| crystal | space group | method | result | lab value |
|---|---|---|---|---|
| Pd4Ge | I4/m, No. 87 | DFT (PBE) | shear modulus of elasticity 37.2 GPa; E 103 GPa | - |
| chalcopyrite silver gallium sulfide | - | HSE06, on the structure from HSEsol | optical dielectric constant ε_∞ calculated with HSE06 5.79 | electronic permittivity 5.7 (chalcopyrite) |